Simulation summary

We ran M06-SX on SnCs2Br2Cl2I2 [Fmmm, no. 69] (remark: doubtful: it includes the strain energy of another functional's geometry) and found that its mixing energy relative to Cs2SnBr4I2 and Cs2SnCl4I2 in the I4/mmm structure is 4.018 meV atom⁻¹.